{"compound": "bare Si0.5Ge0.5(100), with buckled dimers (p(2×2))", "system": "surface Ge atom (bonded to 3 Si, and to Ga of the adsorbate; 0.3 Å below the adsorbate-free surface's top heavy atom) beside reacted GaEt3 (split into C4H10Ga (on Ge) and C2H5 (on Si)), coverage 0.82 per nm²", "method": "r2SCAN+rVV10", "remark": "one random arrangement of the alloy; other products may be lower", "distance from Ge to its nearest bonded Si neighbour [Å]": 2.41, "longest Ge–Si bond [Å]": 2.46, "surface–adsorbate Ge–Ga bond length [Å]": 2.42}